Calculated properties

Task: estimate the DFT-r2SCAN result for an O atom (bonded to 3 Ga; 3.80 Å from the defect) at an O vacancy (charge +2; the missing O was bonded to 1 Ga and 3 Zn; nearest metals Ga at 2.1 Å, Zn at 2.7 Å, Zn at 2.8 Å, Zn at 2.9 Å and Ga at 3.2 Å) in amorphous Ga-Zn oxide (Ga:Zn = 1:1) (remark: such values missed their lab check; a learned potential made the glass; includes a lasting rearrangement of the glass).
Answer: ¹⁷O quadrupole coupling constant (C_Q) 5.52 MHz and asymmetry parameter η of the electric field gradient tensor 0.11

Task: estimate the LAK on r²SCAN geometries result for an O atom (bonded to 3 Ga; 2.73 Å from the defect) at an O vacancy (charge +2; the missing O was bonded to 2 Ga and 1 Zn; nearest metals Ga at 1.9 Å, Zn at 2.1 Å, Ga at 2.6 Å, Ga at 3.4 Å and Ga at 3.4 Å) in a-In–Ga–Zn–O with cation ratio In:Ga:Zn = 1:4:1 (remark: such values missed their lab check; a learned potential made the glass; includes a lasting rearrangement of the glass).
Answer: ¹⁷O quadrupole coupling constant (C_Q) 5.35 MHz

Task: estimate the LAK on r²SCAN geometries result for an O atom (bonded to 2 In and 1 Ga; 2.76 Å from the defect) at interstitial H (charge +1; as a hydroxyl; nearest metals Ga at 2.2 Å, Ga at 2.5 Å, In at 2.7 Å, In at 2.8 Å and Ga at 2.8 Å) in amorphous ternary oxide containing indium and gallium in a mole ratio of 2 to 1 (remark: such values missed their lab check; a learned potential made the glass).
Answer: ¹⁷O quadrupole coupling constant (C_Q) 4.16 MHz

Q: What does HSE06 on r²SCAN geometries give for an O atom (bonded to 4 In at 2.10 to 2.33 Å) (the lower in coupling of 2 such) in amorphous In2O3 (a-In2O3) (defect-free, quenched sample 5) (remark: such values missed their lab check; a learned potential made the glass)?
A: The ¹⁷O quadrupole coupling constant (C_Q) is -3.54 MHz.

Q: What does LAK on r²SCAN geometries give for an O atom (bonded to 2 In and 1 Ga; 2.99 Å from the defect) at an O vacancy holding one H (charge +1; as H on metal; the missing O was bonded to 2 In and 1 Ga; nearest metals Ga at 1.9 Å, In at 1.9 Å, In at 2.5 Å, Ga at 2.9 Å and Zn at 3.0 Å) in amorphous In-Ga-Zn oxide (In:Ga:Zn = 2:3:1) (remark: such values missed their lab check; a learned potential made the glass)?
A: The ¹⁷O quadrupole coupling constant (C_Q) is 3.75 MHz.

Task: estimate the LAK on r²SCAN geometries result for an O atom (bonded to 2 In, 1 Ga and 1 Zn; 3.51 Å from the defect) at an O vacancy (charge 0; the missing O was bonded to 1 In, 1 Ga and 1 Zn; nearest metals Zn at 1.5 Å, Ga at 1.7 Å, In at 2.5 Å, In at 3.1 Å and Ga at 3.4 Å) in a-In–Ga–Zn–O with cation ratio In:Ga:Zn = 3:2:1 (remark: such values missed their lab check; a learned potential made the glass).
Answer: ¹⁷O quadrupole coupling constant (C_Q) -2.80 MHz

Task: estimate the DFT-r2SCAN result for an O atom (bonded to 3 Ga; 2.26 Å from the defect) at interstitial H (charge -1; as H on metal; nearest metals Ga at 1.6 Å, Ga at 1.9 Å, Ga at 2.6 Å, Ga at 2.9 Å and Ga at 3.0 Å) in amorphous ternary oxide containing indium and gallium in a mole ratio of 1 to 5 (remark: such values missed their lab check; a learned potential made the glass; usually not the lowest form at this charge).
Answer: ¹⁷O quadrupole coupling constant (C_Q) 4.98 MHz and asymmetry parameter η of the electric field gradient tensor 0.77

Q: What does HSE06 on r²SCAN geometries give for an O atom (bonded to 3 In at 2.05 to 2.09 Å) in amorphous ternary oxide containing indium and zinc in a mole ratio of 2 to 1 (defect-free, quenched sample 5) (remark: such values missed their lab check; a learned potential made the glass)?
A: The ¹⁷O quadrupole coupling constant (C_Q) is 5.59 MHz.

Task: estimate the DFT-r2SCAN result for an O atom (bonded to 2 In and 2 Ga at 1.90 to 2.31 Å) in amorphous ternary oxide containing indium and gallium in a mole ratio of 1 to 1 (defect-free, quenched sample 7) (remark: such values missed their lab check; a learned potential made the glass).
Answer: ¹⁷O quadrupole coupling constant (C_Q) 2.97 MHz and asymmetry parameter η of the electric field gradient tensor 0.39

Q: What does LAK on r²SCAN geometries give for an O atom (bonded to 3 In and 1 Ga; 3.33 Å from the defect) at an O vacancy (charge 0; the missing O was bonded to 2 In and 2 Ga; nearest metals Ga at 1.5 Å, In at 1.8 Å, In at 2.2 Å, Ga at 2.5 Å and Ga at 3.7 Å) in amorphous In-Ga oxide (In:Ga = 1:2) (remark: such values missed their lab check; a learned potential made the glass)?
A: The ¹⁷O quadrupole coupling constant (C_Q) is 2.61 MHz.

Q: What does HSE06 on r²SCAN geometries give for an O atom (bonded to 4 Zn at 1.94 to 2.16 Å) in amorphous ternary oxide containing gallium and zinc in a mole ratio of 1 to 5 (defect-free, quenched sample 6) (remark: such values missed their lab check; a learned potential made the glass)?
A: The ¹⁷O quadrupole coupling constant (C_Q) is 3.72 MHz.

Task: estimate the HSE06 on r²SCAN geometries result for an O atom (bonded to 2 In, 1 Ga and 1 Zn; to 1 In, 1 Ga and 1 Zn without the defect; 3.95 Å from the defect) at an O vacancy (charge +2; the missing O was bonded to 2 In and 1 Ga; nearest metals Ga at 2.3 Å, In at 2.5 Å, Zn at 2.6 Å, In at 2.9 Å and Zn at 3.2 Å) in a-InGaZnO4 model prepared by cooling at 3 K/ps (remark: such values missed their lab check; a learned potential made the glass; includes a lasting rearrangement of the glass).
Answer: ¹⁷O quadrupole coupling constant (C_Q) -2.20 MHz

Q: What does LAK on r²SCAN geometries give for an O atom (bonded to 3 In and 1 Ga; 3.66 Å from the defect) (the lower in coupling of 2 such) at an O vacancy (charge +2; the missing O was bonded to 4 In; nearest metals In at 2.2 Å, In at 2.6 Å, In at 2.7 Å, In at 3.1 Å and In at 3.6 Å) in a-In–Ga–Zn–O with cation ratio In:Ga:Zn = 3:1:1 (remark: such values missed their lab check; a learned potential made the glass)?
A: The ¹⁷O quadrupole coupling constant (C_Q) is -2.30 MHz.

Task: estimate the HSE06 on r²SCAN geometries result for an O atom (bonded to 4 In at 2.12 to 2.35 Å) in a-In–Ga–Zn–O with cation ratio In:Ga:Zn = 4:1:1 (defect-free, quenched sample 5) (remark: such values missed their lab check; a learned potential made the glass).
Answer: ¹⁷O quadrupole coupling constant (C_Q) 2.08 MHz

Task: estimate the HSE06 on r²SCAN geometries result for an O atom (bonded to 4 In at 2.07 to 2.23 Å) in amorphous ternary oxide containing indium and zinc in a mole ratio of 5 to 1 (defect-free, quenched sample 3) (remark: such values missed their lab check; a learned potential made the glass; the sign means little, as η is near 1).
Answer: ¹⁷O quadrupole coupling constant (C_Q) -1.54 MHz

Q: What does DFT-r2SCAN give for an O atom (bonded to 2 In and 2 Zn at 1.94 to 2.44 Å) in amorphous ternary oxide containing indium and zinc in a mole ratio of 1 to 2 (defect-free, quenched sample 6) (remark: such values missed their lab check; a learned potential made the glass)?
A: The ¹⁷O quadrupole coupling constant (C_Q) is 2.80 MHz and the asymmetry parameter η of the electric field gradient tensor is 0.39.

Q: What does HSE06 on r²SCAN geometries give for an O atom (bonded to 3 In and 1 Zn; 2.71 Å from the defect) at an O vacancy holding one H (charge -1; as H on metal; the missing O was bonded to 3 In and 1 Zn; nearest metals In at 2.0 Å, In at 2.1 Å, Zn at 2.4 Å, Zn at 3.2 Å and Zn at 3.2 Å) in a-In–Ga–Zn–O with cation ratio In:Ga:Zn = 2:1:3 (remark: such values missed their lab check; a learned potential made the glass; it may ionize in a larger cell; metals trap two of the electrons, and in HSE06 such forms are almost never as stable as charge +1; includes a lasting rearrangement of the glass)?
A: The ¹⁷O quadrupole coupling constant (C_Q) is 2.84 MHz.

Task: estimate the LAK on r²SCAN geometries result for an O atom (bonded to 1 Ga and 2 Zn; 3.72 Å from the defect) at interstitial H (charge -1; as H on metal; nearest metals Ga at 1.6 Å, Zn at 2.9 Å, Zn at 3.1 Å, Ga at 3.2 Å and Zn at 3.4 Å) in amorphous ternary oxide containing gallium and zinc in a mole ratio of 1 to 2 (remark: such values missed their lab check; a learned potential made the glass; usually not the lowest form at this charge; the sign means little, as η is near 1).
Answer: ¹⁷O quadrupole coupling constant (C_Q) 4.80 MHz

Task: estimate the DFT-r2SCAN result for an O atom (bonded to 1 Ga and 3 Zn; 3.39 Å from the defect) at an O vacancy (charge +2; the missing O was bonded to 2 Ga and 2 Zn; nearest metals Ga at 2.1 Å, Zn at 2.2 Å, Zn at 2.5 Å, Ga at 2.6 Å and Ga at 3.4 Å) in a-In–Ga–Zn–O with cation ratio In:Ga:Zn = 1:2:1 (remark: such values missed their lab check; a learned potential made the glass).
Answer: ¹⁷O quadrupole coupling constant (C_Q) -3.04 MHz and asymmetry parameter η of the electric field gradient tensor 0.41

Q: What does LAK on r²SCAN geometries give for an O atom (neighbours Ga at 1.80 Å (which has 4 O), Ga at 1.81 Å (4 O), Zn at 1.94 Å (4 O); 2.79 Å from the defect) at an O vacancy (charge +2; the missing O was bonded to 2 Ga and 1 Zn; nearest metals Zn at 2.2 Å, Ga at 2.7 Å, Ga at 3.3 Å, Ga at 3.5 Å and Zn at 3.5 Å) in amorphous ternary oxide containing gallium and zinc in a mole ratio of 2 to 1 (remark: such values missed their lab check; a learned potential made the glass)?
A: The ¹⁷O quadrupole coupling constant (C_Q) is 4.45 MHz and the asymmetry parameter η of the electric field gradient tensor is 0.49.

Task: estimate the LAK on r²SCAN geometries result for an O atom (bonded to 1 In and 2 Ga; 3.10 Å from the defect) at an O vacancy (charge 0; the missing O was bonded to 2 Ga and 1 Zn; nearest metals Ga at 1.3 Å, Zn at 1.9 Å, Ga at 2.7 Å, Zn at 2.8 Å and In at 3.4 Å) in a-In–Ga–Zn–O with cation ratio In:Ga:Zn = 2:1:2 (remark: such values missed their lab check; a learned potential made the glass; includes a lasting rearrangement of the glass).
Answer: ¹⁷O quadrupole coupling constant (C_Q) 5.17 MHz

Task: estimate the LAK on r²SCAN geometries result for an O atom (bonded to 2 Ga and 1 Zn; 3.11 Å from the defect) at an O vacancy with one H 3.9 Å away (charge -1; as H on metal; the missing O was bonded to 1 Ga and 3 Zn; the metals nearest to the vacant site are Ga at 1.6 Å, Zn at 1.6 Å, Ga at 2.0 Å, Ga at 3.2 Å and Ga at 3.3 Å) in a-In–Ga–Zn–O with cation ratio In:Ga:Zn = 1:3:2 (remark: such values missed their lab check; a learned potential made the glass; it may ionize in a larger cell; metals trap two of the electrons, and in HSE06 such forms are almost never as stable as charge +1).
Answer: ¹⁷O quadrupole coupling constant (C_Q) -3.39 MHz

Q: What does DFT-r2SCAN give for an O atom (bonded to 2 Ga and 1 Zn at 1.83 to 1.93 Å) in amorphous ternary oxide containing gallium and zinc in a mole ratio of 5 to 1 (defect-free, quenched sample 4) (remark: such values missed their lab check; a learned potential made the glass)?
A: The ¹⁷O quadrupole coupling constant (C_Q) is 4.82 MHz and the asymmetry parameter η of the electric field gradient tensor is 0.84.

Q: What does LAK on r²SCAN geometries give for an O atom (bonded to 4 In; 3.86 Å from the defect) at an O vacancy (charge 0; the missing O was bonded to 4 In; nearest metals In at 1.7 Å, In at 2.3 Å, In at 2.6 Å, In at 2.7 Å and Ga at 2.9 Å) in amorphous ternary oxide containing indium and gallium in a mole ratio of 3 to 1 (remark: such values missed their lab check; a learned potential made the glass; it may ionize in a larger cell)?
A: The ¹⁷O quadrupole coupling constant (C_Q) is 2.78 MHz.